Calculated properties

a free-standing (101) film of 5 cation layers cut from rutile (P42/mnm) TiO2, bare / HSE06 on r2SCAN+rVV10 geometries (remark: not checked against measurements) / γ_surf (mean of both faces): 1.17 J/m^2 / magnitude of the vacuum potential step across the slab: 0.01 eV
c-ZrO₂ (110) slab in vacuum (Fm-3m, 5 cation layers), pristine surface, fixed symmetry / r2SCAN on r2SCAN+rVV10 geometries (remark: not checked against measurements; keeps its phase only while its symmetry is held) / γ_surf (mean of both faces): 1.61 J/m^2 / energy with respect to the bulk monoclinic (P21/c) phase: 899.7 meV per cation / magnitude of the vacuum potential step across the slab: 0.00 eV
free-standing HfO₂ slab (parent phase: tetragonal P42/nmc, orientation: (110), cation layers: 12), 3.6 x 3.6 x 5.2 Å reference cell for hkl, uncovered surfaces / r2SCAN on r2SCAN+rVV10 geometries (remark: not checked against measurements; it may have no barrier to the lower form; only metastable) / γ_surf (mean of both faces): 1.75 J/m^2 / energy with respect to the bulk monoclinic (P21/c) phase: 384.0 meV per cation / magnitude of the vacuum potential step across the slab: 0.01 eV
moly disilicide (MoSi₂) (space group I4/mmm, no. 139), (110) slab, axes: 3.2 × 3.2 × 7.9 Å / r2SCAN+rVV10//rev-vdW-DF2 (remark: not checked against measurements) / γ_surf: 2.57 J/m^2
freestanding (1̄11)-oriented monoclinic Hf₀.₅Zr₀.₅O₂ (P21/c) thin film with a thickness of 5 cation layers, Hf/Zr in alternate layers, double-sided adsorption, 4 H₂O per side, cell area 44 Å² / r2SCAN on r2SCAN+rVV10 geometries (remark: the same calculation in r2SCAN+rVV10 missed its lab check) / γ_surf (mean of both faces, relative to the crystal and free H2O at 0 K): -0.42 J/m^2 / reaction energy per H₂O taken up by the bare film (negative if exothermic): -1.112 eV
zirconium disilicide (ZrSi₂) (space group Cmcm, no. 63), (110) slab, outer planes as cut: Zr/Zr/Si/Si at depths of 0.0/0.8/1.3/2.0 Å, axes: 3.7 × 14.8 × 3.7 Å / RPBE//rev-vdW-DF2 (remark: not checked against measurements) / γ_surf (at mid-range chemical potentials): 2.47 J/m^2
free-standing α-Al₂O₃(112̄0) thin film (corundum, R3̄c, 4 cation layers), 4.8 x 4.8 x 13.0 Å reference cell for hkl, uncovered surfaces / LDA on r2SCAN+rVV10 geometries (remark: not checked against measurements) / γ_surf (mean of both faces): 2.40 J/m^2 / energy relative to the bulk α (corundum, R-3c) phase: 665.6 meV per cation / magnitude of the vacuum potential step across the slab: 0.00 eV
ZrAl3 (space group I4/mmm), (103) surface, outer planes as cut: Zr/Al/Al/Al at depths of 0.0/0.4/0.8/1.2 Å, axes: 4.0 × 4.0 × 17.3 Å / rev-vdW-DF2 (remark: not checked against measurements) / γ_surf (at mid-range chemical potentials): 1.98 J/m^2 / γ_surf (Al-poor limit): 1.95 J/m^2 / γ_surf (Al-rich limit): 2.02 J/m^2
free-standing (110) film of 8 cation layers cut from zinc blende (F-43m) AlN, 4.4 x 4.4 x 4.4 Å reference cell for hkl, uncovered surfaces / r2SCAN on r2SCAN+rVV10 geometries (remark: not checked against measurements) / γ_surf (mean of both faces): 2.55 J/m^2 / energy difference ΔE relative to the bulk P63mc wurtzite polymorph: 583.2 meV per cation / energy of the crystal that it was cut from relative to the bulk wurtzite (P63mc) phase: 48.1 meV per cation / magnitude of the vacuum potential step across the slab: 0.00 eV
nickel disilicide (NiSi₂) (space group Fm3̄m, no. 225), (221) slab, outer planes as cut: Ni/Si2/Ni/Si2 at depths of 0.0/0.5/0.9/1.4 Å / RPBE//rev-vdW-DF2 (remark: not checked against measurements) / γ_surf (at mid-range chemical potentials): 1.11 J/m^2
molybdenum (Mo) (space group Im3̄m, no. 229), (110) slab / optB88-vdW//rev-vdW-DF2 (remark: not checked against measurements) / γ_surf: 2.89 J/m^2; vs observed: Mo (Im-3m): mean surface energy = 1.96 J/m² (solid-vapor, at the melting point)
free-standing (001) nanosheet of β-Ga₂O₃ (C2/m) containing 6 layers of cations, 12.2 x 3.0 x 5.8 Å reference cell for hkl, uncovered surfaces / r2SCAN+rVV10 (remark: not checked against measurements) / γ_surf (mean of both faces): 1.87 J/m^2 / energy relative to the bulk β (C2/m) phase: 362.3 meV per cation / magnitude of the vacuum potential step across the slab: 0.00 eV